DFT results

## ZrHf3Ge4Sb4 in I4mm, P = 1 GPa
DFT (PBEsol) results
lowest optical phonon frequency at Γ (imaginary shown as negative): 89.25 cm⁻¹

## MgB2GeO6 in R-3
PET-OMat-S (machine-learned potential) results
lowest optical phonon frequency at Γ (imaginary shown as negative): 254.9 cm⁻¹
lattice thermal conductivity at 300 K, averaged over x, y and z: 13.66 W/m·K
phonon thermal conductivity κph in the plane normal to c at 300 K: 15.52 W/m·K
lattice thermal conductivity in the c direction at 300 K: 9.939 W/m·K
average lattice thermal conductivity of the isotopically pure crystal at 300 K: 14.26 W/m·K